First-principles data

SnSi7 [P-4m2] / DFT-LDA / calculated lowest direct band-gap energy E_dir: 0.278 eV